DFT results

Measurements on K2Cu(CO3)2 (Fdd2) find a density of 2.79 g/cm³ (single crystal). At the r²SCAN+U level, K2Cu(CO3)2 (space group Fdd2) shows a D_calc of 2.82 g/cm^3 and an energy relative to the most stable decomposition products of -35 meV/atom. According to r²SCAN+rVV10, Ge₂AsTe₆(110) surface (space group C2/c) has a surface energy of 0.23 J/m^2.